Calculated properties

YHfRh2 (001) in No. 123, top layer half a layer of Y, then Rh by r²SCAN -> work function 2.29 eV
LaNiSb (0001) in No. 194, top layer half a layer of La, then NiSb by r²SCAN -> work function 1.67 eV
Tb2Ni2Zn in Immm, (011) surface, ending in half a plane of Zn over Ni by r²SCAN -> work function 3.62 eV
NaCl-type YTe (111), top layer Te, then Y by r²SCAN+rVV10 -> work function 4.92 eV
Pu2C3 in I-43d, (100) surface, ending in Pu2C over Pu2C by r²SCAN -> work function 2.88 eV
post-perovskite CaIrO3 (100), top layer CaIrO3, then CaIrO3 by r²SCAN -> work function 4.04 eV
BaPdSb (0001) in No. 187, top layer half a layer of Ba, then PdSb by r²SCAN+rVV10 -> work function 1.51 eV
VWMo2 in Fm-3m, (111) surface, ending in V over Mo by r²SCAN -> work function 3.83 eV
Ho5Mg24 (211) in No. 217, top layer Ho, then 2 Mg by r²SCAN -> work function 3.30 eV
Co5Ga6 (101) in No. 71, top layer 2 Ga, then 2 Co, 2 Ga and 2 Co by r²SCAN -> work function 4.38 eV
Ta3Mo5 (011) in No. 71, top layer Ta, then Mo, Mo, Ta, Mo and Ta by r²SCAN -> work function 4.19 eV
HfZr2Si2 (110) in No. 127, top layer half a layer of Si, then Zr2Si2 by r²SCAN -> work function 4.53 eV
La4PSe3 (110) in No. 65, top layer 2 La, then PSe by r²SCAN+rVV10 -> work function 3.40 eV
zinc-blende GeSi in F-43m, (111) surface, ending in Ge over Si by r²SCAN -> work function 4.73 eV
Sc6Se2S (10-4) in No. 14, top layer Se, then Sc by r²SCAN -> work function 3.31 eV
La2Te (101) in No. 139, top layer half a layer of La, then La and Te by r²SCAN+rVV10 -> work function 2.80 eV